When an In atom (bonded to 6 O; 3.66 Å from the defect) at interstitial H (charge -1; as H on metal; nearest metals Zn at 1.6 Å, Zn at 1.7 Å, Ga at 2.5 Å, Ga at 2.8 Å and In at 3.5 Å) in InGaZnO4 (amorphous) is calculated with LAK on r2SCAN geometries (remark: such values missed their lab check, which had only other elements; a learned potential made the glass; usually not the lowest form at this charge; includes a lasting rearrangement of the glass), the C_Q(¹¹⁵In) is 145 MHz.